r²SCAN+rVV10 gives HfC(100) (Fm-3m) grown on Fe4N(100) (Pm-3m) an interfacial work of separation of 3.81 J/m2, a shortest film–substrate distance of 2.01 angstrom and a ΔΦ (HfC relative to Fe4N) of 0.07 eV.